DFT results

## BuNH2 adsorbed on bare Ru(0001), molecularly adsorbed at 0.99 per nm²
r²SCAN+rVV10 results
shortest N(adsorbate)-Ru(surface) bond length: 2.21 angstrom
maximum change in C–N bond length upon adsorption: 0.022 angstrom
maximum change in C–H bond length upon adsorption: 0.018 angstrom
largest Δd(C-C) on adsorption: -0.013 angstrom